Calculated properties

We ran r2SCAN ΔSCF on HSE06 geometries on a Ge atom (bonded to 3 Si at 2.37 to 2.41 Å and 1 Ge at 2.44 Å; 3.8 Å from the defect's centre; 4.9 Å into the Si0.5Ge0.5 from the interface) at a Ge vacancy (charge -1; spin moment 1 μB; 2.1 Å into the Si0.5Ge0.5 from the interface) in a stack of pseudomorphic Si0.5Ge0.5 on Si(001) (remark: atoms' shifts narrowly missed their lab check; one small model of the interface; the mean of any spin-split line) and found that its Ge 2p BE shift vs. the same atom without the defect is -0.31 eV.
We ran r2SCAN ΔSCF on HSE06 geometries on a Ge atom (bonded to 1 H at 1.66 Å and 4 Ge at 2.43 to 2.78 Å; bonded to the added H; 6.8 Å into the Ge from the interface) at interstitial H (charge -1; 7.8 Å into the Ge from the interface) in a stack of GeO2 on Ge(001) (remark: atoms' shifts narrowly missed their lab check; one small model of the interface) and found that its Ge 2p core-level shift relative to the mean binding energy inside defect-free Ge is -0.48 eV.